Calculated properties

formula & case & theory & remark & s-projected atomic spin population (PAW sphere) [electrons] & atomic p spin population (PAW sphere) [electrons] & spin-up minus spin-down d occupation in the atom's PAW sphere [electrons] \\
\hline
amorphous InGaZnO4 (cooled at 270 K/ps) & Ga atom (neighbours O at 1.82, 1.86 and 1.91 Å; nearest metal Zn at 2.87 Å; 2.62 Å from the defect) with the most spin in its sphere at an O vacancy holding one H (charge 0; as H on metal; the missing O was bonded to 1 In, 1 Ga and 2 Zn; nearest metals Ga at 1.8 Å, Zn at 2.1 Å, In at 2.4 Å, Zn at 2.6 Å and Ga at 2.6 Å) & r2SCAN & a learned potential made the glass; this form is never the stable one in HSE06 & 0.059 & 0.086 & 0.013 \\